DFT results

With HSE12, we obtain for Fe3Si2W [P4/mmm] (under uniaxial strain of -0.75% in the [100] direction) (remark: without LO-TO splitting) a highest phonon wavenumber at q = 0 (without LO–TO splitting) of 482 cm⁻¹.

With rev-vdW-DF2, we obtain for Se4Te2Zr3 [P-3m1] (at the lattice parameters of Sn3Se4Te2) (remark: doubtful: it relaxed to a cell whose proportions differ from the given one's by over 8%; without LO-TO splitting) a highest phonon wavenumber at q = 0 (without LO–TO splitting) of 216 cm⁻¹.

Calculations on GaAlN2 [R3m] (+2% biaxial strain in the (0001) plane) with DFT (PBEsol) (remark: without LO-TO splitting) yield a highest phonon wavenumber at q = 0 (without LO–TO splitting) of 694 cm⁻¹.

Calculations on CdBiSbTe [R3m] with DFT (PBEsol) (remark: without LO-TO splitting) yield a highest phonon wavenumber at q = 0 (without LO–TO splitting) of 164 cm⁻¹.

With vdW-DF-cx, we obtain for AlIrRuTa [Pmmm] (remark: without LO-TO splitting) a highest phonon wavenumber at q = 0 (without LO–TO splitting) of 327 cm⁻¹.

Calculations on Sr2ScLaIr [P4/mmm] with hybrid DFT (HSE06) (remark: without LO-TO splitting) yield a highest phonon wavenumber at q = 0 (without LO–TO splitting) of 163 cm⁻¹.

Calculations on GeK2MgTe4 [I-42m] with DFT (PBEsol) (remark: without LO-TO splitting) yield a highest phonon wavenumber at q = 0 (without LO–TO splitting) of 262 cm⁻¹.

Calculations on AuClCs2 [Cmcm] with DFT (PBEsol) (remark: without LO-TO splitting) yield a highest phonon wavenumber at q = 0 (without LO–TO splitting) of 131 cm⁻¹.

With optPBE-vdW, we obtain for Hg3Se2Te2Zn [R3m] (remark: without LO-TO splitting) a highest phonon wavenumber at q = 0 (without LO–TO splitting) of 169 cm⁻¹.

Calculations on HfN2Zr3 [Amm2] with DFT (PBEsol) (remark: without LO-TO splitting) yield a highest phonon wavenumber at q = 0 (without LO–TO splitting) of 559 cm⁻¹.

With DFT (r2SCAN), we obtain for MgRh2W [P4/mmm] (remark: without LO-TO splitting) a highest phonon wavenumber at q = 0 (without LO–TO splitting) of 291 cm⁻¹.

With DFT (r2SCAN), we obtain for CrB-type YCo [Cmcm] (remark: without LO-TO splitting) a highest phonon wavenumber at q = 0 (without LO–TO splitting) of 273 cm⁻¹.

Calculations on Be4S5Se3Zn4 [R3m] with DFT (r2SCAN) (remark: without LO-TO splitting) yield a highest phonon wavenumber at q = 0 (without LO–TO splitting) of 615 cm⁻¹.

Calculations on AuBiCsNa [Ama2] with PET-OMAD-S (machine-learned potential) (remark: without LO-TO splitting) yield a highest phonon wavenumber at q = 0 (without LO–TO splitting) of 174 cm⁻¹.

Calculations on B2NP [P-4m2] (at p = 4 GPa) with DFT (PBEsol) (remark: without LO-TO splitting) yield a highest phonon wavenumber at q = 0 (without LO–TO splitting) of 989 cm⁻¹.

Calculations on Co4RhTi [F-43m] with DFT (r2SCAN) (remark: doubtful; without LO-TO splitting) yield a highest phonon wavenumber at q = 0 (without LO–TO splitting) of 358 cm⁻¹.